DFT results

compound & system & method & remark & QCC C_Q for In-115 [MHz] \\
\hline
reduced-density amorphous InGaZnO$_{4}$ (ρ = 5.53 g cm⁻³) & In atom (bonded to 4 O at 2.01 to 2.12 Å), non-defective cell, melt-quench realization 5 & LAK on r²SCAN geometries & such values missed their lab check, which had only other elements; a learned potential made the glass & -273 \\